RbMg(CO3)F [P-62m] was studied in DFT-r2SCAN (remark: signs depend on the cell's orientation), where its linear EO (Pockels) coefficient r<sub>11</sub> equals 1.05 pm/V.
Within DFT-r2SCAN, Rb<sub>2</sub>Zn(H<sub>2</sub>P<sub>2</sub>O<sub>7</sub>)<sub>2</sub>·2H<sub>2</sub>O [No. 2] is found to have a maximum polar-mode LO frequency ω<sub>LO</sub> of 3492 cm-1.
Electron transport in WC-type niobium(III) nitride [No. 187] was studied in HSE06+SOC, where its S at carrier concentration 1e+18 cm⁻³ and T = 300 K equals 6 uV/K, its S at carrier concentration 1e+19 cm⁻³ and T = 300 K equals 5 uV/K, its S at carrier concentration 1e+20 cm⁻³ and T = 300 K equals -7 uV/K and its S at carrier concentration 1e+21 cm⁻³ and T = 300 K equals -23 uV/K.
Within r2SCAN+rVV10 and r2SCAN, Cs<sub>2</sub>Hg<sub>3</sub>S<sub>4</sub> [No. 72] is found to have a dimensionless Fröhlich coupling strength for electrons of 2.18, a binding energy of the electron polaron of 39 meV, a polaron mass for electrons of 0.47 mₑ and a mean longitudinal optical phonon energy of 17 meV.
BiSb<sub>3</sub>Se<sub>6</sub> [No. 11] (absolute temperature 300 K) was studied in r2SCAN+rVV10, where its phononic part of the thermal conductivity equals 0.58 W/m-K, its isotopically pure κ<sub>ph</sub> equals 0.58 W/m-K, its κ<sub>lat</sub> (grain size 100 nm) equals 0.54 W/m-K, its thermal diffusivity α (lattice only) equals 0.41 mm²/s, its isochoric volumetric heat capacity equals 1.42 MJ/(m³ K) and its specific-heat-weighted anharmonic phonon linewidth in percent of frequency equals 6.7.
Within DFT-r2SCAN, half-Heusler TiIrAs is found to have a specific heat c<sub>v</sub> at 298 K of 0.218 J/(g K).
AgAl5Se8 [P-42m] (at 600 K) was studied in r2SCAN+rVV10, where its phonon frequency below which 50% of the heat is carried for a grain size of 100 nm equals 63 cm-1 and its phonon frequency below which 90% of the heat is carried for a grain size of 100 nm equals 163 cm-1.
Within HSE06+SOC, electron transport in Ag<sub>2</sub>Al<sub>2</sub>GeO<sub>6</sub> [No. 12] is found to have a S at carrier concentration 1e+18 cm⁻³ and T = 600 K of -508 uV/K, a S at carrier concentration 1e+19 cm⁻³ and T = 600 K of -312 uV/K and a S at carrier concentration 1e+20 cm⁻³ and T = 600 K of -136 uV/K.